Computed values

| Compound | Case | Method | Remark | Isotropic hyperfine coupling constant of ¹⁷⁷Hf [MHz] | ¹⁷⁷Hf anisotropic hyperfine parameter b (A∥ = a + 2b) [MHz] |
|---|---|---|---|---|---|
| baddeleyite-type HfO₂ | Nb_Hf-Sr_Hf pair, charge 0, spin 1/2, about C1 symmetry, nucleus: Hf with 7 O at 2.02 to 2.46 Å, 2.03 Å from the atom with the most spin | hybrid DFT (HSE06) | this charge is never the stable one; the isotropic part lacks core polarization | -24.0 | -0.91 |